Formula  Symmetry  Case  Method  Result
Ge3Si4C3  Cm  neutral C vacancy (site 1 of 3), 30-atom cell  r²SCAN  density of states within about 0.4 eV of the Fermi level 0.165 states/eV per atom
Sb4SiSe2S6  R3m  -  MS2  hole mass (harmonic mean over directions) 0.675 m_e; median energy of the optical transitions 3.744 eV; energy of mixing from Sb4SiSe8 and Sb4SiS8 in the F-43m structure 2.844 meV/atom